Calculated properties

Bi2AmO4I [P4/mmm]; DFT-r2SCAN; modulus of the oxygen nuclear quadrupole coupling e²Qq/h 4.25 MHz; O NQR frequency ν_NQR (highest line) 1.16 MHz; electric field gradient Vzz at I 10.5 ×10²¹ V/m²; iodine electric field gradient (EFG) asymmetry parameter 0.00; modulus of the iodine nuclear quadrupole coupling e²Qq/h 175 MHz; I NQR frequency ν_NQR (highest line) 52.6 MHz
ScTaN₂ [P6₃/mmc, hexagonal]; DFT-r2SCAN; modulus of the tantalum nuclear quadrupole coupling e²Qq/h 294 MHz; Ta NQR frequency ν_NQR (highest line) 63.1 MHz; electric field gradient Vzz at N -0.84 ×10²¹ V/m²; nitrogen electric field gradient (EFG) asymmetry parameter 0.00; modulus of the nitrogen nuclear quadrupole coupling e²Qq/h 0.416 MHz; N NQR frequency ν_NQR (highest line) 0.312 MHz